Computed values

When the reaction PF* → F* + P* on Si-terminated PtSi(011) (axes b < a < c) is calculated with optB88-vdW//rev-vdW-DF2 (remark: not checked against measurements), the reaction energy with each species adsorbed separately is -1.31 eV.
We ran optB88-vdW//rev-vdW-DF2 on SiCl(CH3)2(ads) → Si(CH3)2(ads) + Cl(ads) on the Cu(111) surface (remark: not checked against measurements) and found that its reaction energy with each species adsorbed separately is 0.20 eV.
We ran r²SCAN+rVV10//rev-vdW-DF2 on the reaction CH3N(C)CH3* → CH3N(C)CH2* + H* on Ru(0001) (remark: not checked against measurements) and found that its reaction energy with each species adsorbed separately is -0.05 eV.
When the reaction Ru(tmm)(CO)3 → Ru(tmm)(CO)2* + CO* (Ru(tmm)(CO)3 = tricarbonyl(trimethylenemethane)ruthenium) at a full inhibitor layer of butanethiol (bound by BuSH → C4H9S* + ½ H2; 6.1 per nm²), less one molecule per cell, on clean cobalt (0001) surface (cell footprint 1.47 nm²) is calculated with rev-vdW-DF2//r²SCAN+rVV10 (remark: not checked against measurements; a spectator ligand has slipped on or left its metal), the reaction energy to the adsorbed products, relative to the separated reactants is 0.50 eV.
We ran optB88-vdW//rev-vdW-DF2 on the elementary step RhCl(CO)2* + * → RhCl(CO)* + CO* on Rh(211) (remark: this method puts whole depositions too far uphill) and found that its reaction energy with each species adsorbed separately is -0.50 eV.
When the reaction MoO(OH)* → MoO* + OH* on Mo/Si-terminated tetragonal MoSi2(110) is calculated with rev-vdW-DF2 (remark: this method puts whole depositions too far uphill), the reaction energy with each species adsorbed separately is 1.18 eV.
We ran rev-vdW-DF2 on the reaction MoOBr* → MoBr* + O* on Mo(321) (remark: this method puts whole depositions too far uphill) and found that its reaction energy with each species adsorbed separately is -0.14 eV.
We ran rev-vdW-DF2 on the surface dissociation step AlClI* + * → AlCl* + I* on Al/Ni-terminated NiAl(110) (remark: this method puts whole depositions too far uphill) and found that its reaction energy with each species adsorbed separately is -0.14 eV.
We ran HSE06-D3(BJ)//r²SCAN+rVV10 on the reaction O-H* + O-GaMe2* → (O)2GaMe* + CH4 (later ligand exchange; following O-H* + GaMe3 → O-GaMe2* + CH4; the grafted Ga is bonded to one O and one OH of the surface) on bixbyite In2O3(111) ALD starting surface with 3.4 bridging hydroxyls (OH) per nm² (cell cross-section 1.78 nm² parallel to the surface) (remark: not checked against measurements; may be largely strain) and found that its E_rxn to fully separated products is 1.23 eV, its reaction energy ΔE before by-product desorption, products adsorbed is 0.98 eV and its energy cost of desorbing the gaseous product from the surface is 0.25 eV.
We ran r²SCAN+rVV10//rev-vdW-DF2 on Hf(NH)Cl3* → Hf(HCl)NCl2* on Hf/N-terminated HfN(100) (remark: this method puts whole depositions too far uphill) and found that its reaction energy with each species adsorbed separately is 3.34 eV.
When scission of Al(CH3)2ClI* into Al(CH3)2Cl* and I* on γ-TiAl(110) terminated by Al is calculated with RPBE//rev-vdW-DF2 (remark: this method puts whole depositions too far uphill), the reaction energy with each species adsorbed separately is 0.02 eV.
When the surface dissociation step Al(C2H5)2F* + * → Al(C2H5)2* + F* on Al/Co-terminated CoAl(110) is calculated with r²SCAN+rVV10//rev-vdW-DF2 (remark: this method puts whole depositions too far uphill; the slab's lower magnetic state isn't used), the reaction energy with each species adsorbed separately is 0.53 eV.
When the reaction [C6H6N]* + HfI4 → I* + [C6H6N]HfI3 at a full inhibitor layer of aniline (bound by aniline + OH* → C6H6N* + H2O; 4.2 per nm²), less one molecule per cell, on amorphous HfO2 surface with an OH density of 6.7 nm⁻² (cell footprint 1.19 nm²) is calculated with rev-vdW-DF2//r²SCAN+rVV10 (remark: not checked against measurements; in the adsorbed product the ligand only bridges to the surface; one patch of a glass that a learned potential made), the reaction energy to the adsorbed products, relative to the separated reactants is 0.18 eV.
When the elementary step SiClN(CH3)2* → SiN(CH3)2* + Cl* on the Si-terminated (011) surface of MnP-type RhSi (axes b < a < c) is calculated with r²SCAN+rVV10//rev-vdW-DF2 (remark: not checked against measurements), the reaction energy with each species adsorbed separately is 0.45 eV.
When the ligand transfer F* + Zn(C2H5)2 → C2H5* + ZnF(C2H5), which hands C2H5 to a top Ga atom (originally bonded to 3 F and 2 O) on fluorinated β-Ga2O3(010), θ(F) = 11.6 nm⁻² (simulation cell with a 1.37 nm² cross-section parallel to the surface) is calculated with RPBE//r²SCAN+rVV10 (remark: not checked against measurements; the product has a lower form; the surface is metastable, as it has a lower form), the reaction energy at infinite separation of both reactants and products is 0.38 eV and the desorption energy of the gaseous reaction product is 0.65 eV.
When MoOCl4* → MoCl4* + O* on the Si-terminated Mo3Si(110) surface is calculated with RPBE//rev-vdW-DF2 (remark: this method puts whole depositions too far uphill), the reaction energy with each species adsorbed separately is -0.07 eV.